Simulation summary

a 2-atom Pt cluster on W(110), with half a layer of O in threefold hollows (2×1), lowest flat-lying form
functional: r2SCAN+rVV10
closest Pt···Pt contact within the cluster: 2.82 Å
nearest-neighbor distance to a surface W atom: 2.55 Å
Bader charge transfer from the cluster to the support (positive when the cluster loses electrons): -1.06 e
Hirshfeld net spin population N↑ − N↓ of the cluster: 0.0 Bohr magnetons
metal–support adhesion energy of the whole cluster, with the free cluster held in its adsorbed shape (positive if bound): 9.45 eV